* thermal ALD of Mo on Mo(321) from Mo(PhEt)2, then O2, then H2, doses: 10 Pa for 2 s then 100 Pa for 10 s then 100 Pa for 10 s, with 5 s purges, PhEt: ethylbenzene: a mean-field microkinetic model on r2SCAN+rVV10//rev-vdW-DF2 (worse than guessing on published processes) (remark: this model missed its lab check; every site acts as a step edge in the model; the precursor already loosens a ligand as it lands; the model has no sink for the precursor's carbon, so any that stays limits growth; saturation is unsure, as dense layers rebuild the surface; self-limited growth) net Mo growth per cycle (400 °C) 2.6 atoms/nm²
* thermal ALD of MoSi2 on Si-terminated hexagonal MoSi2(10-11) from MoH2Cp2, then SiH3Cl, doses: 10 Pa for 2 s then 100 Pa for 10 s, with 5 s purges: a mean-field microkinetic model on r2SCAN+rVV10//rev-vdW-DF2 (worse than guessing on published processes) (remark: this model missed its lab check; growth from the precursor alone may be false; the model has no sink for the precursor's carbon, so any that stays limits growth; some by-products' volatility is assumed; no growth of MoSi2; that may be false, as this functional puts deposition too far uphill) net Mo growth per cycle (100 °C) 0.00 atoms/nm², net Si growth per cycle (100 °C) 0.00 atoms/nm²